Calculated properties

DFT-PBEsol predicts that SiGe7 (I-42m) has a mean atomic volume of 22.4 A^3/atom.
MACE-MPA-0 (machine-learned potential) gives K2Sn2Se5O (P1) a ΔEf of -0.76 eV per atom.
LAK gives BaAuInGa2 (Imm2) (on the lattice of BaZnInGa2) a DOS within ~0.2 eV of EF of 0.364 states/eV per atom.
HSEsol predicts that CoAuAg2 (R3m) has a mean atomic volume of 15.9 A^3/atom.
DFT-r2SCAN gives In2GaAlP4 (Pm) (-2% uniaxial strain along [010]) (remark: without LO-TO splitting) a highest optical phonon frequency at Γ of 424 cm⁻¹.
DFT-r2SCAN gives Ti6CO2 (P-31m) (remark: doubtful) an electrical resistivity at 300 K of 125.5 μΩ·cm.
DFT-PBEsol predicts that SnGeCO6 (P312) has a frequency of the lowest Γ-point optical mode (negative values denote imaginary frequencies) of -471.1 cm⁻¹.
DFT-PBEsol predicts that Li2SiS3 (Cmc2_1) (at 2 GPa) (remark: without LO-TO splitting) has a highest optical phonon frequency at Γ of 596 cm⁻¹.